* a free-standing (-111) film of 6 cation layers cut from monoclinic (P21/c) HfO2, bare, doped with 2 Sm for Hf and 1 O vacancy per 44 Å² cell, dopants in the second cation layer: LDA on r2SCAN+rVV10 geometries (remark: not checked against measurements) solution energy (taking up bixbyite Sm2O3 and giving off monoclinic HfO2) 0.330 eV per Sm, change in vacuum-level discontinuity on dopant incorporation (surface near the dopants minus remote surface) 0.01 eV